crystal	space group	theory	result
C15H18N4O3	P2_1	r2SCAN+SOC	spin splitting of the valence band 0.00 meV; conduction-band spin splitting Δ_c 0.00 meV
Sr6YSc(BO3)6	R-3	r2SCAN+SOC	spin splitting of the valence band 0.00 meV; valence-band spin-splitting strength α_v 0.00 eV Å; conduction-band spin splitting Δ_c 0.00 meV; conduction-band spin-splitting coefficient α 0.00 eV Å
C19H13IN2O2	P2_1	r2SCAN+SOC	spin splitting of the valence band 31 meV; valence-band spin-splitting strength α_v 0.26 eV Å; conduction-band spin splitting Δ_c 1 meV
NaTlInCl3	P2_1/m	r2SCAN+SOC	spin splitting of the valence band 0.00 meV; valence-band spin-splitting strength α_v 0.00 eV Å; conduction-band spin splitting Δ_c 0.00 meV; conduction-band spin-splitting coefficient α 0.00 eV Å
K2SnI2Cl2	C2/m	r2SCAN+SOC	spin splitting of the valence band 0.00 meV; valence-band spin-splitting strength α_v 0.00 eV Å; conduction-band spin splitting Δ_c 0.00 meV; conduction-band spin-splitting coefficient α 0.00 eV Å
rocksalt-derived Mg2NbN3	C2/m	r2SCAN+SOC	spin splitting of the valence band 0.00 meV; valence-band spin-splitting strength α_v 0.00 eV Å; conduction-band spin splitting Δ_c 0.00 meV; conduction-band spin-splitting coefficient α 0.00 eV Å
CdSnSCl2	Cmcm	r2SCAN+SOC	spin splitting of the valence band 0.00 meV; valence-band spin-splitting strength α_v 0.00 eV Å; conduction-band spin splitting Δ_c 0.00 meV; conduction-band spin-splitting coefficient α 0.00 eV Å
Sr(BF4)2	C2/m	r2SCAN+SOC	spin splitting of the valence band 0.00 meV; valence-band spin-splitting strength α_v 0.00 eV Å; conduction-band spin splitting Δ_c 0.00 meV; conduction-band spin-splitting coefficient α 0.00 eV Å
Ba4AsSe2I	P2/m	r2SCAN+SOC	spin splitting of the valence band 0.00 meV; valence-band spin-splitting strength α_v 0.00 eV Å; conduction-band spin splitting Δ_c 0.00 meV; conduction-band spin-splitting coefficient α 0.00 eV Å
TlTaOBr2Cl2	C2	r2SCAN+SOC	spin splitting of the valence band 0.00 meV; conduction-band spin splitting Δ_c 1 meV
ramanite-(Rb) (RbB5O6(OH)4·2H2O)	-	r2SCAN+SOC	spin splitting of the valence band 0.00 meV; conduction-band spin splitting Δ_c 0.00 meV
CsC4O3N2H4I	P-1	r2SCAN+SOC	spin splitting of the valence band 0.00 meV; valence-band spin-splitting strength α_v 0.00 eV Å; conduction-band spin splitting Δ_c 0.00 meV; conduction-band spin-splitting coefficient α 0.00 eV Å
LiPaCl6	C2/m	r2SCAN+SOC	spin splitting of the valence band 0.00 meV; valence-band spin-splitting strength α_v 0.00 eV Å; conduction-band spin splitting Δ_c 0.00 meV; conduction-band spin-splitting coefficient α 0.00 eV Å
CuIn2Se3I	Cm	r2SCAN+SOC	spin splitting of the valence band 3 meV; valence-band spin-splitting strength α_v 0.33 eV Å; conduction-band spin splitting Δ_c 0.00 meV; conduction-band spin-splitting coefficient α 0.21 eV Å
CsMgScF6	Imma	r2SCAN+SOC	spin splitting of the valence band 0.00 meV; valence-band spin-splitting strength α_v 0.00 eV Å; conduction-band spin splitting Δ_c 0.00 meV; conduction-band spin-splitting coefficient α 0.00 eV Å
chalcopyrite-type NaPN2	-	r2SCAN+SOC	spin splitting of the valence band 2 meV; conduction-band spin splitting Δ_c 0.00 meV
YSeF	R-3m	r2SCAN+SOC	spin splitting of the valence band 0.00 meV; valence-band spin-splitting strength α_v 0.00 eV Å; conduction-band spin splitting Δ_c 0.00 meV; conduction-band spin-splitting coefficient α 0.00 eV Å
K4Ta2O7	C2/m	r2SCAN+SOC	spin splitting of the valence band 0.00 meV; valence-band spin-splitting strength α_v 0.00 eV Å; conduction-band spin splitting Δ_c 0.00 meV; conduction-band spin-splitting coefficient α 0.00 eV Å
BiIn2GaSe6	C2/c	r2SCAN+SOC	spin splitting of the valence band 0.00 meV; valence-band spin-splitting strength α_v 0.00 eV Å; conduction-band spin splitting Δ_c 0.00 meV; conduction-band spin-splitting coefficient α 0.00 eV Å
lead chlorapatite (Pb5(PO4)3Cl)	-	r2SCAN+SOC	spin splitting of the valence band 0.00 meV; valence-band spin-splitting strength α_v 0.00 eV Å; conduction-band spin splitting Δ_c 0.00 meV; conduction-band spin-splitting coefficient α 0.00 eV Å
ZrHTeI	R3m	r2SCAN+SOC	spin splitting of the valence band 250 meV; conduction-band spin splitting Δ_c 32 meV
KSn2Se4	Cm	r2SCAN+SOC	spin splitting of the valence band 14 meV; conduction-band spin splitting Δ_c 0.00 meV; conduction-band spin-splitting coefficient α 0.08 eV Å
KCN	Pmmn	r2SCAN+SOC	spin splitting of the valence band 0.00 meV; valence-band spin-splitting strength α_v 0.00 eV Å; conduction-band spin splitting Δ_c 0.00 meV; conduction-band spin-splitting coefficient α 0.00 eV Å
Rb2Cd2PdCl8	C2/m	r2SCAN+SOC	spin splitting of the valence band 0.00 meV; valence-band spin-splitting strength α_v 0.00 eV Å; conduction-band spin splitting Δ_c 0.00 meV; conduction-band spin-splitting coefficient α 0.00 eV Å